Q: What does B3LYP give for an As atom occupying a Se lattice site (next to 1 Cd and 3 Zn) in Cd3S2Se3Zn2 [Cm] (1 out of 9)?
A: The calculated energy gap between occupied and unoccupied states is 0.000 eV.

Q: What does r²SCAN+D3(BJ)-ATM give for a Si atom occupying an O lattice site (next to 1 Mg and 3 Nb) in Mg3Nb6O11 [P-3m1] (1 out of 22)?
A: The calculated energy gap between occupied and unoccupied states is 0.000 eV.

Task: estimate the HSE06 result for a Sc atom occupying a Te lattice site (site 1 of 3) in α-As2Te3 [C2/m] (1 out of 18).
Answer: calculated energy gap between occupied and unoccupied states 0.000 eV

Q: What does WC give for TiRhCuSn [F-43m]?
A: The calculated energy gap between occupied and unoccupied states is 0.024 eV.

Task: estimate the GGA-PBEsol result for a neutral S-on-Bi antisite in BiClMnS2 [Pnma] (simulation box of 40 atoms) (remark: not the ground state).
Answer: calculated energy gap between occupied and unoccupied states 0.000 eV

Task: estimate the HSE06 result for a Ga atom occupying a Sn lattice site in ordered Sn0.125Ge0.25Si0.625 [Amm2] (1 out of 4).
Answer: calculated energy gap between occupied and unoccupied states 0.000 eV

Task: estimate the HSE06 result for a Zn atom occupying a Ga lattice site in As5B4Ga [Cm] (1 out of 5).
Answer: calculated energy gap between occupied and unoccupied states 0.000 eV

Q: What does HSE06 give for a Nb atom occupying a Sn lattice site in S3SeSnZr [Imm2] (1 out of 4)?
A: The calculated energy gap between occupied and unoccupied states is 0.000 eV.

Q: What does r²SCAN give for a neutral vacant Si site in ordered Ge0.9375Si0.0625 [Cm] (simulation box of 64 atoms)?
A: The calculated energy gap between occupied and unoccupied states is 0.000 eV.

Q: What does SG4 give for a Cu atom occupying a Cd lattice site in ordered Cd0.25Hg0.75S [I-42m] (1 out of 4)?
A: The calculated energy gap between occupied and unoccupied states is 0.000 eV.

Task: estimate the HSE06 result for a neutral In interstitial in AlGa3In3Sb7 [Cm] (simulation box of 42 atoms).
Answer: calculated energy gap between occupied and unoccupied states 0.000 eV

Q: What does optB86b-vdW give for a Te atom occupying a Se lattice site (next to 2 Mo and 1 Sn) in a sheet of MoSe4Sn (1 out of 24)?
A: The calculated energy gap between occupied and unoccupied states is 0.000 eV.